DFT results

* Al2Ti in Cmmm, jump of one host Ti atom into a neighboring Ti vacancy, 3.92 Å jump with fractional vector 1, 0, 0, with the a axis shorter than b: LAK + a wind-force scattering model (remark: the same calculation in r2SCAN missed its lab check; its sign is often wrong in transition metals) electromigration wind-force coefficient K, Z*_wind × ρ, with j parallel to the jump vector (negative = force in the direction of electron flow) -129 uOhm cm
* amorphous Al2O3 with 7.2 F per nm², ligand transfer F* + Sn(acac)2 → acac* + SnF(acac), which hands acac to a top Al atom (originally bonded to 2 O and 2 F), 1.11 nm² cell: ωB97M-V//r²SCAN+rVV10 (remark: not checked against measurements; one patch of a glass that a learned potential made; the surface is metastable, as it has a lower form) pre-reaction adsorption energy, negative for a bound state -2.18 eV, net reaction energy including product desorption, relative to the separated reactants -0.75 eV, energy of the adsorbed products relative to the separated reactants, before desorption -2.44 eV, desorption energy (E_des) of the gas-phase product 1.68 eV, energy of the separated products relative to the separated reactants, in the most stable surface configuration found -0.99 eV
* dissociation of adsorbed NBN into adsorbed BN and N on Mo(321): optB88-vdW//rev-vdW-DF2 (remark: the same calculation in rev-vdW-DF2 missed its lab check) Ea from the adsorbed reactant 0.98 eV
* 4H-silicon carbide in #186, nickel-on-silicon substitution (NiSi), Si_h site, net magnetic moment 2 μB when the charge is 0 and 3 μB when it is -1: DFT (r2SCAN) (remark: such energies were too low in their lab check) vertical emission energy for radiative electron capture at charge state 0 1.58 eV, optical ionization energy (vertical) for electron detrapping from charge -1 2.08 eV, Eem for hole capture at q = -1 (vertical, if radiative) 0.52 eV, vertical optical transition energy for hole ionization at q = 0 1.03 eV